DFT results

| Compound | Case | Functional | Remark | Result |
|---|---|---|---|---|
| H-terminated (111) face of diamond | neutral S atom on C's site, 0.88 nm² surface cell | RPBE//r2SCAN+rVV10 | r2SCAN+rVV10 missed its lab check; a carrier lies partly on the slab's underside; includes a rearrangement of the surface; its electronic state is in doubt | segregation energy to the second atomic layer, referenced to the eighth layer (negative if favorable) -4.55 eV |
| H-covered 3C-SiC(001)-2×1 | neutral B atom on C's site, 1.52 nm² cell | HSE06-D3(BJ)//r2SCAN+rVV10 | r2SCAN+rVV10 missed its lab check; a carrier lies partly on the slab's underside; its electronic state is in doubt | segregation energy to the second atomic layer, referenced to the eighth layer (negative if favorable) -0.64 eV; segregation energy from the eighth atomic layer to the fourth atomic layer (between the dimer rows) (negative if favourable) -0.12 eV; segregation energy from the eighth atomic layer to the fourth atomic layer (under a dimer row) (negative if favourable) 0.02 eV; energy of segregation from the 8th to the 6th atomic layer (negative when favoured) -0.03 eV |